Calculated properties

At the AM05 level, Mn3W3Si2 (space group R32) shows a DOS near EF (about ±0.4 eV) of 0.838 states/eV per atom and a ΔH_mix relative to Mn3Si (Pm-3n) and W3Si (Pm-3n) of 7.756 meV/atom.
At the r²SCAN level, Ba6SrCa2Zn3 (space group Cmm2) (+3% equibiaxial strain in (001), other strain components zero) shows a DOS near EF (about ±0.4 eV) of 1.155 states/eV per atom, a ΔE vs. the undeformed cell of 8.479 meV/atom and a half-trace of the in-plane stress tensor (compression negative) of 0.962 GPa.
At the HISS level, NiTe5 (space group P2/m) shows a DOS near EF (about ±0.4 eV) of 0.301 states/eV per atom.
According to SOGGA11, CsCl-type RuSi (space group Pm-3m) has a DOS near EF (about ±0.4 eV) of 0.159 states/eV per atom.
According to HSE06+D3(BJ), AsP (space group P-3m1) (remark: doubtful: it relaxed to a cell whose proportions differ from the given one's by over 8%) has a DOS near EF (about ±0.4 eV) of 0.128 states/eV per atom.
At the GGA-PBEsol level, TaW4Mo (space group Pm) (remark: doubtful: it relaxed to a cell whose proportions differ from the given one's by over 8%) shows a DOS near EF (about ±0.4 eV) of 0.429 states/eV per atom and a maximum phonon frequency at Γ (simulation cell) of 260.5 cm^-1.
According to MVS, Ta2Sn2S7Se (space group P3m1) (+1.5% uniaxial strain along [11-20]) has a DOS near EF (about ±0.4 eV) of 0.293 states/eV per atom.
At the GGA-PBEsol level, Hf8Ag2CuNi (space group I4/mmm) shows a DOS near EF (about ±0.4 eV) of 0.596 states/eV per atom, an isotropic shear modulus μ (Hill approximation) of 60.24 GPa, a Young's modulus E in the Hill approximation of 156.7 GPa, a maximum phonon frequency at Γ (simulation cell) of 167.0 cm^-1, a Poisson's ratio νH in the Hill approximation of 0.301 and a polycrystalline longitudinal elastic wave velocity vl of 4.034 km/s.
According to optB88-vdW, LaHfGe (space group Fmmm) has a DOS near EF (about ±0.4 eV) of 1.237 states/eV per atom.
At the MS2 level, W2TiMoTe8 (space group P3m1) shows a DOS near EF (about ±0.4 eV) of 0.224 states/eV per atom.
At the rSCAN level, Mg3La2Ag (space group Pmm2) shows a DOS near EF (about ±0.4 eV) of 0.785 states/eV per atom.
At the r²SCAN level, Ca2RhNiZn (space group Cm) shows a DOS near EF (about ±0.4 eV) of 0.497 states/eV per atom and a maximum phonon frequency at Γ (simulation cell) of 228.3 cm^-1.